Formula; Symmetry; Functional; Result
MnAl2H5; I4mm; HSE06 hybrid DFT; "theoretical least direct gap 2.36 eV; theoretical band gap with spin-orbit coupling 1.17 eV"
PbIn2S4; Pnma; r2SCAN meta-GGA; "electrons per atom (filled shells, Pb 6s) 1.9; band centre from the valence band top (filled shells, Pb 6s) -6.73 eV; electrons per atom (filled shells, Pb 6p) 1.4; electrons per atom (filled shells, In 5s) 0.9; band centre from the valence band top (filled shells, In 5s) -5.88 eV; electrons per atom (filled shells, In 5p) 1.6"
HfCoCsS3; No. 11; r2SCAN meta-GGA; mean electron mass 0.72 electron masses
SnLa3O3; No. 12; r2SCAN meta-GGA; volume 22.6 Å³ per atom
Cs2(OH)At; P21/m; HSE06 hybrid DFT; "theoretical least direct gap 3.90 eV; theoretical band gap with spin-orbit coupling 3.29 eV; theoretical least direct gap with spin-orbit coupling 3.29 eV"
CsCrI3; Pbcn; r2SCAN+U+rVV10; "quadrupole coupling size (Cr) 24.1 MHz; highest NQR line (Cr) 12.4 MHz"
CuRuY; No. 63; r2SCAN meta-GGA; "nearest neighbours (Ru–Ru) 2.56 Å; nearest neighbours (Ru–Cu) 2.62 Å; nearest neighbours (Y–Cu) 2.70 Å"
La3Cr2CmV2O12; No. 25; r2SCAN+U shifted to the HSE06 gap; "refractive index at 589 nm (along a) 2.38; refractive index at 589 nm (along b) 2.34; refractive index at 589 nm (along c) 2.28"
Ni3SrAs2; No. 12; r2SCAN meta-GGA; states at the Fermi level 0.75 per eV per atom
UNa2TeO7; No. 40; r2SCAN meta-GGA; "elastic constant (C44) 64.9 GPa; elastic constant (C55) 40.1 GPa; elastic constant (C66) 53.8 GPa"
Ga2CaAs2; No. 194; r2SCAN meta-GGA; bulk modulus 62 GPa
HoSeO3F; No. 14; r2SCAN meta-GGA; "mean Bader charge (Ho) 2.32 e; mean Bader charge (Se) 2.12 e; mean Bader charge (O) -1.21 e; mean Bader charge (F) -0.80 e"